crystal & system & theory & remark & result \\
\hline
O vacancy near the interface of HfO2/SiO2 on Si(001) (model 2) & 1.6 Å inside a-SiO$_2$, from interface 3, the second interface of SiO$_2$ with HfO$_2$, site with 1 Hf + 2 Si neighbours & DFT-HSE06 & one site in one model; this method missed its lab check & isotropic Si-29 hyperfine coupling of the atom with the most spin (charge state +1) -1177.9 MHz \\
O vacancy near the interface of amorphous SiO$_2$ on one-layer MoS$_2$ & 6.1 Å deep in the a-SiO$_2$ layer measured from interface 1, bonded to 2 Si & HSE06+D3(BJ) & one site in one model; this method missed its lab check & isotropic Si-29 hyperfine coupling of the atom with the most spin (charge state +1) -1190.6 MHz \\
near-interface V_O, SiO$_2$ on the polar faces of Al$_{0.25}$Ga$_{0.75}$N & interface 2, Al$_{0.25}$Ga$_{0.75}$N (000$\bar{1}$) (N face)/amorphous SiO$_2$, d = 2.7 Å into the SiO$_2$, site bonded to 2 Si atoms & DFT-HSE06 & one site in one model; this method missed its lab check & isotropic Si-29 hyperfine coupling of the atom with the most spin (charge state +1) -1164.4 MHz \\
C vacancy near the Al$_2$O$_3$/4H-SiC(0001) interface & within the 4H-SiC layer, 1.4 Å from its Si-polar (0001) face adjoining Al$_2$O$_3$ at interface 1, site bonded to 4 Si & DFT-HSE06 & one site in one model; this method missed its lab check & isotropic Si-29 hyperfine coupling of the atom with the most spin (charge state -1) -381.8 MHz \\
V_O with 2 N substituting for 2 adjacent O, near the amorphous SiO$_2$/amorphous InGaZnO$_4$ interface & depth in a-SiO$_2$ = 0.3 Å, relative to interface 1 & DFT-HSE06 & one site in one model; this method missed its lab check & isotropic Si-29 hyperfine coupling of the atom with the most spin (charge state -1) -116.3 MHz \\
a Si vacancy near the interface of SiO2 on relaxed Si0.5Ge0.5(001) & 3.3 Å into the Si0.5Ge0.5 from interface 2, at a site bonded to 2 Ge + 2 Si & DFT-HSE06 & one site in one model; this method missed its lab check & isotropic Si-29 hyperfine coupling of the atom with the most spin (charge state +1) -341.3 MHz \\
nitrogen vacancy (V_N) close to the interface between amorphous Al$_2$O$_3$ and amorphous Si$_3$N$_4$ & 5.2 Å deep in the a-Si$_3$N$_4$ layer measured from interface 2, bonded to 3 Si & DFT-HSE06 & one site in one model; this method missed its lab check & isotropic Si-29 hyperfine coupling of the atom with the most spin (charge state +2) -520.0 MHz \\
O on C's site with added H near the interface of nitrided SiO2 on the polar faces of 4H-SiC & 0.9 Å from interface 1 into the 4H-SiC, Si-face (0001) 4H-SiC in contact with nitrided SiO$_2$ & DFT-HSE06 & one site in one model; this method missed its lab check & isotropic Si-29 hyperfine coupling of the atom with the most spin (charge state +2) -587.9 MHz \\